Calculated properties

Compound, Space group, System, Method, Remark, Result
tetragonal copper dialuminide (CuAl2), I4/mcm, "freestanding 1.84-nm-thick (110)-oriented thin film, 17 atomic layers, both faces Al-terminated and cut 1.35 Å above the next Al layer, with 4.9 F atoms/nm² adsorbed in an ordered layer on the top face, 300 K, current along [1-1-1]", r2SCAN, not checked against measurements, ballistic conductance per unit width 13.9 G₀/nm; area-specific ballistic conductance G_bal/A 0.585 ×10¹⁵ S/m²; ballistic conductance per unit area normalised by its bulk value 0.612; σ/σ_bulk (same constant τ) 0.439; ballistic conductance relative to the clean film along the same crystal direction 0.776
orthorhombic titanium disilicide (TiSi2), Fddd, "freestanding 1.24-nm-thick (111)-oriented thin film, with a the shortest axis and c the longest, 20 atomic layers, both faces Si-terminated and cut 0.28 Å above the next Si layer, 300 K, current along [1-10]", RPBE on rescaled r2SCAN geometries, not checked against measurements; partly reconstructed from the ideal cut, ballistic Landauer conductance per unit width at μ − EF = -0.2 eV 7.67 G₀/nm; ballistic Landauer conductance per unit width at μ − EF = -0.1 eV 7.60 G₀/nm; ballistic Landauer conductance per unit width at μ − EF = +0.1 eV 6.08 G₀/nm; ballistic Landauer conductance per unit width at μ − EF = +0.2 eV 5.33 G₀/nm
cubic nickel monoaluminide (NiAl), Pm-3m, "freestanding 0.72-nm-thick (100)-oriented thin film, 5 atomic layers, both faces Al-terminated, with 6.1 H atoms/nm² adsorbed in an ordered layer on the top face, 300 K, current along [010]", RPBE on rescaled r2SCAN geometries, not checked against measurements, ballistic conductance per unit width 7.47 G₀/nm; area-specific ballistic conductance G_bal/A 0.794 ×10¹⁵ S/m²; ballistic conductance per unit area normalised by its bulk value 0.823; σ/σ_bulk (same constant τ) 0.870
orthorhombic nickel monosilicide (NiSi), Pnma, "freestanding 3.06-nm-thick (001)-oriented thin film, 44 atomic layers, both faces Si-terminated and cut 0.59 Å above the next Ni layer, 300 K, current along [100]", RPBE on rescaled r2SCAN geometries, not checked against measurements; a slightly lower magnetic state may exist, ballistic conductance per unit width 21.1 G₀/nm; area-specific ballistic conductance G_bal/A 0.524 ×10¹⁵ S/m²; ballistic conductance per unit area normalised by its bulk value 0.822; σ/σ_bulk (same constant τ) 0.686